the (311) CuO₄Y₂ surface (space group No. 64) was studied in r²SCAN (remark: may be polar), where its E_surf equals 1.36 J/m^2. Within r²SCAN, the (110) Bi₇O₁₈Ta₃ surface (space group No. 12) is found to have an E_surf of 0.81 J/m^2. AgGaTeS (space group Cc) was studied in G0W0 with spin-orbit coupling, where its calculated E_g equals 1.65 eV. Interstitial H in TaNb4C4 (space group I4/m) was studied in r²SCAN, where its binding energy of a single interstitial H atom equals 0.33 eV, its volume occupied by a single inserted H atom equals -0.2 Å^3 and its change in total cell magnetisation on addition of one hydrogen atom equals 0.00 μB.